Computed values

| Compound | Space group | Case | Functional | Vacuum work function [eV] |
|---|---|---|---|---|
| Mo2Ir3B5 | No. 44 | (031) facet, B-terminated, with Mo beneath | r2SCAN meta-GGA | 4.42 |